Computed values

Calculations on rhombohedral Li6SrIr (R-3m) with r²SCAN yield a density of 3.15 g/cm³, a ΔE vs. competing phases of 116 meV atom⁻¹, an energy of cohesion of 2.29 eV/atom and a N(EF) of 0.47 per eV per atom. With r²SCAN, we obtain for orthorhombic PtO2 (platinic oxide) (Pnma) (temperature: 300) a relative weight of four-phonon processes in the scattering of heat-conducting phonons at 300 K (r2SCAN Boltzmann transport) of 3 % and a Λ at κ_cum/κL = 0.5 (r2SCAN phonon BTE, 300 K) of 278.6 nm. Calculations on tetragonal SrAcAlO4 (I4mm) with GGA-PBEsol yield a lowest eigenvalue of the piezoelectric strain tensor d_3jk (field along polar axis 3) of -5.3 pC/N, a highest piezoelectric coupling k² for thickness-shear vibration of 6.9 %, a maximum effective transverse piezoelectric coefficient e31,f of 1.19 C/m2 and a highest thin-film figure of merit for energy harvesting (e31,f²/ε) of 8.4 GPa. With the Bethe-Salpeter equation (on r2SCAN's bands), we obtain for rhombohedral LiNbCl6 (lithium hexachloroniobate) (R-3) a BSE binding energy of the lowest singlet exciton of 1.435 eV, an E(first bright exciton) − E(S1) of 439 meV, a first bright exciton's total oscillator strength of 0.29 per nm³ and an exciton singlet–triplet splitting of 268.2 meV.